Calculated properties

At the DFT (r2SCAN) level, Sr2Pt3AuGa4 (No. 115) shows a mean Bader charge on strontium atoms of 1.45 e, a mean Bader charge on platinum atoms of -1.31 e, a mean Bader charge on gold atoms of -0.83 e and a mean Bader charge on gallium atoms of 0.46 e.
At the r2SCAN+rVV10 level, SrSn2Se3 (No. 26) shows a ΔHf of -1.0 eV per atom.